r²SCAN predicts that interstitial hydrogen near the interface of a HfO2 layer on In-terminated InAs(001) (0.8 Å into the amorphous HfO2 from interface 1, the upper cation-terminated (001) face of InAs against HfO2, bonded to 1 O at charge +1, bonded to 1 Hf + 1 In at charge -1) (remark: one site in one model; shallow levels aren't counted) has a lowest-energy charge state over the entire InAs bandgap of 1 e.